Simulation summary

According to r²SCAN+rVV10, few-layer WS2 (N = 6) with AbA BcB CaC BcB AbA BcB stacking (sites lettered from the bottom, anions in capitals) (remark: not checked against measurements) has a mean electrostatic potential at layer 5's atoms minus layer 4's (from the bottom) of 54.5 mV, an electron transfer upward from layer 4 to layer 5 of -1.72 ×10¹² cm⁻², a mean electrostatic potential at layer 6's atoms minus layer 5's (from the bottom) of -60.4 mV and an electron transfer upward from layer 5 to layer 6 of 1.72 ×10¹² cm⁻².